Computed values

Within HSE06 (partly with r²SCAN force constants) + T-matrix, Te on a lattice site in diamond cubic elemental silicon (No. 227) (charge state +1, 1 unpaired electron) (remark: not checked against measurements; leaves out scattering by the defect's spin or reorientation; from a small supercell, whose images affect the defect strongly) is found to have a lowest resonance frequency in phonon scattering from the phase shifts, including broad resonances of 2.4 THz.
Within PBEsol (partly with r²SCAN force constants) + T-matrix, Fe on Al's site in α-Al2O3 (R-3c) (neutral, 5 unpaired electrons) (remark: not checked against measurements; leaves out scattering by the defect's spin or reorientation) is found to have a lowest resonance frequency in phonon scattering from the phase shifts, including broad resonances of 5.8 THz.
O replacing C in beta-carborundum (net charge +2 e) was studied in PBEsol (partly with r²SCAN force constants) + T-matrix (remark: not checked against measurements; the defect's scattering is probably a little low; a charged defect's resonance can depend on the cell's size), where its lowest resonance frequency in phonon scattering from the phase shifts, including broad resonances equals 6.4 THz.
P on Hf's site in monoclinic HfO2 (P21/c) (charge +1, P relaxed off the site) was studied in HSE06 (partly with r²SCAN force constants) + T-matrix (remark: not checked against measurements; the defect's scattering is probably a little low; a charged defect's resonance can depend on the cell's size; the host's anharmonic force constants fit less well than usual), where its lowest resonance frequency in phonon scattering from the phase shifts, including broad resonances equals 2.2 THz.
Within HSE06 (partly with r²SCAN force constants) + T-matrix, Hf replacing Ga in monoclinic gallium sesquioxide (q = +1 defect at the Ga(oct) position) (remark: not checked against measurements; the defect's scattering is probably a little low; a charged defect's resonance can depend on the cell's size) is found to have a lowest resonance frequency in phonon scattering from the phase shifts, including broad resonances of 2.5 THz.
Within PBEsol (partly with r²SCAN force constants) + T-matrix, interstitial H in zinc-blende ZnSe (F-43m) (charge +1) (remark: not checked against measurements; the defect's scattering is probably a little low; a charged defect's resonance can depend on the cell's size; rough, as an atom is too loosely held to be harmonic) is found to have a lowest resonance frequency in phonon scattering from the phase shifts, including broad resonances of 1.3 THz.
Within r²SCAN + T-matrix, Pt replacing In in bixbyite diindium trioxide (No. 206) (In site (S₆), charge +2, total moment 1 μB) (remark: not checked against measurements; the defect's scattering is probably a little low; a charged defect's resonance can depend on the cell's size; leaves out scattering by the defect's spin or reorientation; sensitive to a small gap between the defect's levels) is found to have a lowest resonance frequency in phonon scattering from the phase shifts, including broad resonances of 3.7 THz.
Interstitial Al in rutile GeO2 (P42/mnm) (charge +3) was studied in HSE06 (partly with r²SCAN force constants) + T-matrix (remark: not checked against measurements; the defect's scattering is probably a little low; a charged defect's resonance can depend on the cell's size), where its lowest resonance frequency in phonon scattering from the phase shifts, including broad resonances equals 3.7 THz.
Within PBEsol (partly with r²SCAN force constants) + T-matrix, K replacing Si in β-trisilicon tetranitride (No. 176) (charge state -3, K relaxed off-center, resembling an interstitial–vacancy pair) (remark: not checked against measurements; the defect's scattering is probably a little low; a charged defect's resonance can depend on the cell's size; this method makes the pure crystal's conductivity far too high; rough, as a distortion around the defect is nearly unstable) is found to have a lowest resonance frequency in phonon scattering from the phase shifts, including broad resonances of 2.8 THz.
Sb replacing Si in zinc-blende Ge₀.₅Si₀.₅ (ordered structure, +1 charge state) was studied in r²SCAN + T-matrix (remark: not checked against measurements; the real, disordered material conducts heat much less well), where its lowest resonance frequency in phonon scattering from the phase shifts, including broad resonances equals 2.4 THz.
Zn replacing Al in zinc-blende aluminum monophosphide (net charge -1 e) was studied in PBEsol (partly with r²SCAN force constants) + T-matrix (remark: not checked against measurements; the defect's scattering is probably a little low; a charged defect's resonance can depend on the cell's size), where its lowest resonance frequency in phonon scattering from the phase shifts, including broad resonances equals 2.9 THz.
Within HSE06 (partly with r²SCAN force constants) + T-matrix, Y on a lattice site in diamond-cubic germanium (defect charge -1, Y relaxes away from the ideal site) (remark: not checked against measurements; from a small supercell, whose images affect the defect strongly; rough, as an atom is too loosely held to be harmonic) is found to have a lowest resonance frequency in phonon scattering from the phase shifts, including broad resonances of 1.1 THz.
Interstitial Co in zinc-blende gallium monoarsenide (defect charge +1, spin magnetic moment 2 μB) was studied in r²SCAN + T-matrix (remark: not checked against measurements; the defect's scattering is probably a little low; a charged defect's resonance can depend on the cell's size; leaves out scattering by the defect's spin or reorientation), where its lowest resonance frequency in phonon scattering from the phase shifts, including broad resonances equals 3.5 THz.